Q: What does GGA-PBEsol give for HfZrGeN (R3m, rhombohedral)?
A: The a-axis lattice constant is 3.242 angstrom, the unit-cell edge length c is 20.18 angstrom, the ρ_calc is 9.665 g/cm^3, the ⟨dNN⟩ is 2.376 angstrom, the minimum first-shell coordination distance d_min of N is 2.202 angstrom and the maximum distance from N to its first-shell neighbors is 2.275 angstrom.

Task: estimate the MACE-MPA-0 (machine-learned potential) result for zirconium platinum silicide (ZrPtSi) (Pnma, orthorhombic) (under +3.6% shear between [001] and [010]).
Answer: min. optical phonon freq. at Γ (imag. as negative) 81.98 cm^-1

Q: What does GGA-PBEsol give for barium zirconium tin selenide (Ba2ZrSnSe6) (P4/mmm, tetragonal)?
A: The N(E) within ~0.2 eV of EF is 0.404 states/eV per atom.

Task: estimate the GGA-PBE result for Ruddlesden–Popper Ti2Sr3O7 (I4/mmm, tetragonal) (biaxial ε∥ = -1%, (001) plane).
Answer: out-of-plane strain ε⊥ for the (001) orientation 0.714 %